Task: estimate the r2SCAN+rVV10 and r2SCAN result for In₇Te₁₀ [R32] (remark: signs depend on the cell's orientation).
Answer: piezoelectric constant d11 3.0 pC/N and piezoelectric constant d14 -2.3 pC/N